Calculated properties

ωB97M-V//ωB97X-D3(BJ) gives the gas-phase dissociative ionization e⁻ + IrMe(CO)4 → IrMe(CO)3 + CO⁺ + 2 e⁻ (remark: not checked against measurements) a minimum energy thermochemically required for the reaction at 0 K of 15.05 eV.
CCSD(T)//ωB97X-D3(BJ) predicts that the gas-phase dissociative ionization e⁻ + BMe2(OAc) → BMe(OAc) + CH3⁺ + 2 e⁻ (remark: not checked against measurements) has a minimum energy thermochemically required for the reaction at 0 K of 13.31 eV.